First-principles data

We ran DFT (PBEsol) on AlB4P4Sb (I-4) and found that its formation energy from the elements is -0.20 eV/atom.